formula  space group  system  method  remark  result  experiment
HfTiP  P-62m  -0.5% uniaxial strain along [11-20]  rMS-RPBEl  -  spectral reflectance at 589 nm 62.32 %; 589 nm refractive index 2.977; k at 589 nm 3.973; 193 nm refractive index 2.218; k at 193 nm 2.282  -
CuAu-type NbIr  -  under uniaxial strain of -2% in the [001] direction  DFT (LDA)  -  spectral reflectance at 589 nm 59.42 %; 589 nm refractive index 4.803; k at 589 nm 3.697; 193 nm refractive index 1.207; k at 193 nm 2.748  -
GeMg4O5  I4/mmm, no. 139  at a pressure of 10 GPa  DFT-r2SCAN  doubtful  spectral reflectance at 589 nm 14.65 %; k at 589 nm 0.515  -
LiTiPtGa  P4/nmm, no. 129  -  DFT-PBEsol  -  spectral reflectance at 589 nm 55.34 %; 589 nm refractive index 3.487; k at 589 nm 3.332; 193 nm refractive index 1.334; k at 193 nm 2.274  -
CaMgGe  P-62m, no. 189  +2.4% [0001] uniaxial strain, lateral dimensions fixed  DFT-PBEsol  -  spectral reflectance at 589 nm 60.98 %; 589 nm refractive index 4.202; k at 589 nm 4.002; 193 nm refractive index 0.760; k at 193 nm 1.768  -
CaBi2GeO6  R3, no. 146  lattice parameters set to CaBi2NbO6 values  G0W0+BSE  -  spectral reflectance at 589 nm 19.43 %; 589 nm refractive index 2.576  -
Cr2Al  I4/mcm, no. 140  -  DFT-PBEsol  -  spectral reflectance at 589 nm 59.30 %; 589 nm refractive index 3.923; k at 589 nm 3.784; 193 nm refractive index 1.982; k at 193 nm 2.195  -
rhombohedral graphite (carbon)  -  under uniaxial strain of +1% in the [0001] direction  rev-vdW-DF2  -  spectral reflectance at 589 nm 27.96 %; 589 nm refractive index 2.568; k at 589 nm 1.236; 193 nm refractive index 0.942; k at 193 nm 0.420  unstrained C (diamond, Fd-3m): refractive index = 2.42 (at 514.5 nm)
Ni3AlGa2  P4/mmm  at 2.5 GPa  DFT-r2SCAN  -  spectral reflectance at 589 nm 37.10 %; 589 nm refractive index 2.486; k at 589 nm 1.912; 193 nm refractive index 2.144; k at 193 nm 2.925  -
Cu2GeP2  I-42d  on the lattice of Cu2SiP2  DFT-r2SCAN  -  spectral reflectance at 589 nm 46.83 %; 589 nm refractive index 5.149; k at 589 nm 0.960; 193 nm refractive index 1.718; k at 193 nm 2.412  -
Ag3BiSe4  I-42m  -  DFT-PBEsol  -  spectral reflectance at 589 nm 29.79 %; 589 nm refractive index 2.965; k at 589 nm 1.081; 193 nm refractive index 1.982; k at 193 nm 1.825  -
LuScC3N6  Cm, no. 8  -  HSE06+BSE  -  spectral reflectance at 589 nm 17.19 %; 589 nm refractive index 2.417  -